Computed values

compound, symmetry, case, functional, result
Mg3IrGa3Ge2, P-62m, "(10-10) surface, 11.8 Å film", r²SCAN, work function 4.0 eV
NiCo2Te4, I41/amd, "neutral Ni-on-Co antisite, 28-atom cell, from the pure elements", SevenNet-0 (machine-learned potential), formation energy -0.2 eV